Computed values

HSE06 on r2SCAN geometries run on In-Zn-O in the amorphous phase (In:Zn at. ratio 2:1), O atom (bonded to 2 In and 2 Zn; 2.87 Å from the defect) at an O vacancy with one H 2.7 Å away (charge -1; as H on metal; the missing O was bonded to 3 In and 1 Zn; the metals nearest to the vacant site are In at 1.5 Å, In at 2.1 Å, Zn at 2.2 Å, In at 2.4 Å and In at 3.7 Å) (remark: such values missed their lab check; a learned potential made the glass; it may ionize in a larger cell; metals trap two of the electrons, and in HSE06 such forms are almost never as stable as charge +1; the sign means little, as η is near 1) finished: ¹⁷O C_Q = 2.52 MHz
HSE06 on r2SCAN geometries run on amorphous In2O3, O atom (bonded to 4 In at 2.11 to 2.30 Å), defect-free, quenched sample 5 (remark: such values missed their lab check; a learned potential made the glass) finished: ¹⁷O C_Q = 2.35 MHz
DFT-r2SCAN run on amorphous Ga-Zn oxide (Ga:Zn = 2:1), O atom (bonded to 3 Ga at 1.87 to 1.94 Å), defect-free, quenched sample 7 (remark: such values missed their lab check; a learned potential made the glass) finished: ¹⁷O C_Q = 5.83 MHz, quadrupole asymmetry parameter η = 0.36
DFT-r2SCAN run on amorphous phase of In-Ga-Zn-O with 1:4:1 cation stoichiometry, O atom (bonded to 3 Ga; 3.21 Å from the defect) at interstitial H (charge +1; as a hydroxyl; nearest metals Zn at 2.4 Å, Ga at 2.6 Å, In at 2.7 Å, Ga at 2.9 Å and Ga at 3.3 Å) (remark: such values missed their lab check; a learned potential made the glass) finished: ¹⁷O C_Q = 5.57 MHz, quadrupole asymmetry parameter η = 0.53
LAK on r2SCAN geometries run on In-Ga-O in the amorphous phase (In:Ga at. ratio 3:1), O atom (bonded to 4 In; to 3 In without the defect; 2.83 Å from the defect) at an O vacancy (charge 0; the missing O was bonded to 3 In and 1 Ga; nearest metals In at 1.5 Å, In at 2.4 Å, Ga at 2.5 Å, In at 2.6 Å and In at 2.8 Å) (remark: such values missed their lab check; a learned potential made the glass; it may ionize in a larger cell; includes a lasting rearrangement of the glass) finished: ¹⁷O C_Q = 2.33 MHz
LAK on r2SCAN geometries run on Ga-Zn-O in the amorphous phase (Ga:Zn at. ratio 5:1), O atom (bonded to 2 Ga and 2 Zn; to 2 Ga and 1 Zn without the defect; 2.42 Å from the defect) at an O vacancy with one H 2.8 Å away (charge -1; as H on metal; the missing O was bonded to 3 Ga; the metals nearest to the vacant site are Ga at 1.5 Å, Ga at 1.6 Å, Ga at 2.3 Å, Ga at 2.9 Å and Ga at 3.1 Å) (remark: such values missed their lab check; a learned potential made the glass; metals trap two of the electrons) finished: ¹⁷O C_Q = 2.99 MHz
DFT-r2SCAN run on In-Ga-O in the amorphous phase (In:Ga at. ratio 1:5), O atom (bonded to 1 In and 2 Ga; 2.72 Å from the defect) at an O vacancy holding two H (charge +2; as one H on metal and a hydroxyl; the missing O was bonded to 1 In and 2 Ga; nearest metals Ga at 1.8 Å, Ga at 1.9 Å, In at 2.5 Å, Ga at 3.2 Å and Ga at 3.6 Å) (remark: such values missed their lab check; a learned potential made the glass) finished: ¹⁷O C_Q = 4.42 MHz, quadrupole asymmetry parameter η = 0.64
LAK on r2SCAN geometries run on Ga-Zn-O in the amorphous phase (Ga:Zn at. ratio 1:2), O atom (neighbours Ga at 1.83 Å (which has 4 O), Ga at 1.84 Å (4 O), Zn at 2.13 Å (4 O); 3.5 Å from the defect) at an O vacancy (charge +2; the missing O was bonded to 1 Ga and 2 Zn; nearest metals Ga at 1.9 Å, Zn at 2.6 Å, Zn at 3.0 Å, Ga at 3.0 Å and Zn at 3.6 Å) (remark: such values missed their lab check; a learned potential made the glass) finished: ¹⁷O C_Q = 4.95 MHz, quadrupole asymmetry parameter η = 0.63
DFT-r2SCAN run on amorphous phase of In-Ga-Zn-O with 2:3:1 cation stoichiometry, O atom (bonded to 2 In, 1 Ga and 1 Zn; 3.22 Å from the defect) at an O vacancy holding one H (charge +1; as H on metal; the missing O was bonded to 1 In and 2 Ga; nearest metals Ga at 1.6 Å, In at 2.5 Å, Ga at 2.8 Å, Ga at 2.8 Å and In at 3.2 Å) (remark: such values missed their lab check; a learned potential made the glass; includes a lasting rearrangement of the glass) finished: ¹⁷O C_Q = 3.64 MHz, quadrupole asymmetry parameter η = 0.61
LAK on r2SCAN geometries run on amorphous In-Zn oxide (In:Zn = 1:3), O atom (bonded to 1 In and 3 Zn; 3.94 Å from the defect) at an O vacancy (charge 0; the missing O was bonded to 2 In and 2 Zn; nearest metals In at 1.5 Å, In at 2.0 Å, Zn at 2.5 Å, Zn at 2.9 Å and Zn at 3.0 Å) (remark: such values missed their lab check; a learned potential made the glass; includes a lasting rearrangement of the glass) finished: ¹⁷O C_Q = 3.37 MHz
DFT-r2SCAN run on amorphous phase of In-Ga-Zn-O with 3:2:1 cation stoichiometry, O atom (bonded to 2 In and 1 Ga; to 2 In and 2 Ga without the defect; 3.62 Å from the defect) at interstitial H (charge -1; as a hydroxyl; nearest metals Ga at 2.3 Å, In at 2.3 Å, In at 2.6 Å, In at 2.9 Å and Ga at 2.9 Å) (remark: such values missed their lab check; a learned potential made the glass; it may ionize in a larger cell; metals trap two of the electrons, and in HSE06 such forms are almost never as stable as charge +1) finished: ¹⁷O C_Q = 2.58 MHz, quadrupole asymmetry parameter η = 0.30
LAK on r2SCAN geometries run on amorphous phase of In-Ga-Zn-O with 3:1:1 cation stoichiometry, O atom (neighbours Zn at 1.99 Å (which has 4 O), In at 2.15 Å (5 O), In at 2.15 Å (5 O), In at 2.17 Å (6 O); 2.56 Å from the defect) at an O vacancy (charge 0; the missing O was bonded to 4 In; nearest metals In at 1.8 Å, In at 2.1 Å, In at 2.4 Å, In at 2.6 Å and In at 3.8 Å) (remark: such values missed their lab check; a learned potential made the glass) finished: ¹⁷O C_Q = 2.52 MHz, quadrupole asymmetry parameter η = 0.37
DFT-r2SCAN run on amorphous InGaZnO4 (a-InGaZnO4), O atom (bonded to 1 In, 2 Ga and 1 Zn; 2.49 Å from the defect) at an O vacancy with one H 4.1 Å away (charge -1; as H on metal; the missing O was bonded to 2 Ga and 1 Zn; the metals nearest to the vacant site are In at 2.0 Å, In at 2.1 Å, In at 2.4 Å, Ga at 2.8 Å and Ga at 3.5 Å) (remark: such values missed their lab check; a learned potential made the glass; it may ionize in a larger cell; metals trap two of the electrons, and in HSE06 such forms are almost never as stable as charge +1) finished: ¹⁷O C_Q = 1.62 MHz, quadrupole asymmetry parameter η = 0.64
DFT-r2SCAN run on Ga-Zn-O in the amorphous phase (Ga:Zn at. ratio 1:1), O atom (bonded to 2 Ga and 1 Zn at 1.83 to 2.05 Å) (the lower in coupling of 2 such), no defects, quench #5 (remark: such values missed their lab check; a learned potential made the glass) finished: ¹⁷O C_Q = 5.80 MHz, quadrupole asymmetry parameter η = 0.65
DFT-r2SCAN run on amorphous In-Ga-Zn oxide (In:Ga:Zn = 1:1:4), O atom (bonded to 1 Ga and 2 Zn; 2.96 Å from the defect) at an O vacancy with one H 3.4 Å away (charge -1; as H on metal; the missing O was bonded to 1 Ga and 2 Zn; the metals nearest to the vacant site are Zn at 1.6 Å, Zn at 1.7 Å, Zn at 2.1 Å, Zn at 2.2 Å and Zn at 3.3 Å) (remark: such values missed their lab check; a learned potential made the glass; it may ionize in a larger cell; metals trap two of the electrons, and in HSE06 such forms are almost never as stable as charge +1; includes a lasting rearrangement of the glass) finished: ¹⁷O C_Q = 4.53 MHz, quadrupole asymmetry parameter η = 0.23
HSE06 on r2SCAN geometries run on amorphous In-Ga-Zn oxide (In:Ga:Zn = 2:1:3), O atom (bonded to 2 In and 2 Zn; 3.56 Å from the defect) at interstitial H (charge -1; as a hydroxyl; nearest metals In at 2.3 Å, In at 2.5 Å, Zn at 2.5 Å, Zn at 2.6 Å and Zn at 2.7 Å) (remark: such values missed their lab check; a learned potential made the glass; metals trap two of the electrons, and in HSE06 such forms are almost never as stable as charge +1) finished: ¹⁷O C_Q = 3.32 MHz
LAK on r2SCAN geometries run on amorphous phase of In-Ga-Zn-O with 4:1:1 cation stoichiometry, O atom (neighbours Zn at 1.96 Å (which has 4 O), In at 2.11 Å (5 O), In at 2.15 Å (4 O), In at 2.40 Å (5 O); 2.64 Å from the defect) at an O vacancy holding two H (charge 0; as two H on metals; the missing O was bonded to 3 In and 1 Zn; nearest metals In at 2.2 Å, Zn at 2.2 Å, In at 2.3 Å, In at 2.5 Å and Ga at 3.2 Å) (remark: such values missed their lab check; a learned potential made the glass) finished: ¹⁷O C_Q = 2.33 MHz, quadrupole asymmetry parameter η = 0.58
LAK on r2SCAN geometries run on amorphous In-Ga-Zn oxide (In:Ga:Zn = 1:3:6), O atom (bonded to 2 In and 2 Zn; 3.15 Å from the defect) at two interstitial H from a split H2 (charge 0; as one H on metal and a hydroxyl; the metals nearest to either H are Zn at 1.7 Å, Zn at 1.8 Å, Ga at 2.3 Å, Zn at 2.5 Å and In at 2.7 Å) (remark: such values missed their lab check; a learned potential made the glass) finished: ¹⁷O C_Q = 3.88 MHz
LAK on r2SCAN geometries run on In-Zn-O in the amorphous phase (In:Zn at. ratio 1:2), O atom (bonded to 5 Zn; 3.06 Å from the defect) at interstitial H (charge -1; as H on metal; nearest metals Zn at 1.7 Å, Zn at 1.7 Å, Zn at 2.6 Å, Zn at 2.7 Å and Zn at 2.9 Å) (remark: such values missed their lab check; a learned potential made the glass; usually not the lowest form at this charge; includes a lasting rearrangement of the glass) finished: ¹⁷O C_Q = 1.87 MHz
DFT-r2SCAN run on In-Ga-O in the amorphous phase (In:Ga at. ratio 2:1), O atom (bonded to 2 In and 1 Ga at 1.86 to 2.23 Å), no defects, quench #6 (remark: such values missed their lab check; a learned potential made the glass) finished: ¹⁷O C_Q = 5.53 MHz, quadrupole asymmetry parameter η = 0.20
DFT-r2SCAN run on In-Zn-O in the amorphous phase (In:Zn at. ratio 5:1), O atom (bonded to 4 In at 2.12 to 2.24 Å), no defects, quench #6 (remark: such values missed their lab check; a learned potential made the glass) finished: ¹⁷O C_Q = -2.15 MHz, quadrupole asymmetry parameter η = 0.29
HSE06 on r2SCAN geometries run on amorphous In-Ga-Zn oxide (In:Ga:Zn = 3:1:2), O atom (bonded to 2 In and 1 Ga; 3.43 Å from the defect) at an O vacancy holding one H (charge -1; as H on metal; the missing O was bonded to 1 In and 3 Zn; nearest metals Zn at 1.7 Å, Zn at 1.9 Å, In at 2.0 Å, Zn at 2.1 Å and Zn at 3.3 Å) (remark: such values missed their lab check; a learned potential made the glass; it may ionize in a larger cell; metals trap two of the electrons, and in HSE06 such forms are almost never as stable as charge +1) finished: ¹⁷O C_Q = 4.80 MHz
LAK on r2SCAN geometries run on In-Ga-O in the amorphous phase (In:Ga at. ratio 1:2), O atom (bonded to 2 In and 2 Ga; 3.10 Å from the defect) at an O vacancy holding one H (charge +1; as H on metal; the missing O was bonded to 2 In and 1 Ga; nearest metals Ga at 1.9 Å, In at 2.7 Å, Ga at 3.0 Å, Ga at 3.2 Å and In at 3.2 Å) (remark: such values missed their lab check; a learned potential made the glass) finished: ¹⁷O C_Q = 2.84 MHz
HSE06 on r2SCAN geometries run on amorphous phase of In-Ga-Zn-O with 1:2:1 cation stoichiometry, O atom (bonded to 1 Ga and 2 Zn; to 1 In, 1 Ga and 2 Zn without the defect; 3.24 Å from the defect) at interstitial H (charge -1; as a hydroxyl; nearest metals Ga at 2.4 Å, Zn at 2.6 Å, In at 3.0 Å, Ga at 3.1 Å and Ga at 3.5 Å) (remark: such values missed their lab check; a learned potential made the glass; it may ionize in a larger cell; metals trap two of the electrons, and in HSE06 such forms are almost never as stable as charge +1) finished: ¹⁷O C_Q = 5.89 MHz